Computed values

## amorphous InGaZnO<sub>4</sub> with a low mass density of 5.53 g cm⁻³, In atom (neighbours O at 2.08, 2.13, 2.13, 2.22 and 2.39 Å; nearest metal Zn at 3.13 Å; 2.81 Å from the defect) at an O vacancy with one H 3.2 Å away (charge 0; as H on metal; the missing O was bonded to 3 In and 1 Ga; the metals nearest to the vacant site are In at 1.9 Å, Zn at 2.1 Å, In at 2.3 Å, Ga at 3.0 Å and Ga at 3.5 Å)
LAK on r2SCAN geometries results
remark: not checked against measurements; a learned potential made the glass; the isotropic part lacks core polarization; this form is never the stable one in HSE06
¹¹⁵In isotropic hyperfine coupling constant: 271 MHz
smallest-magnitude eigenvalue of the In-115 hyperfine matrix: 265 MHz
second-strongest principal hyperfine coupling to the indium-115 nucleus: 265 MHz
largest-magnitude eigenvalue of the In-115 hyperfine matrix: 284 MHz